crystal  system  method  remark  shortest nonbonded H···N distance between adsorbate H and surface N [Å]
SiMe3(NHSiMe3) adsorbed on GaN(0001), with NH2 on three in four of the top Ga atoms and NH3 on the rest  coverage 0.95 per nm², intact  r2SCAN+rVV10  the slab has an unscreened polarization field  2.55